Ga2Al5Sb7 (R3m) was studied in SevenNet-l3i5 (machine-learned potential), where its volume equals 30.1 Å³/atom.